DFT results

1. ordered Ba$_{2}$Se$_{0.5}$S$_{2.5}$ (Cm, #8): OFR2 E$_{f}$ -1.77 eV/atom
2. MoPt$_{3}$ (Pmmn, #59): r²SCAN E$_{f}$ -0.30 eV/atom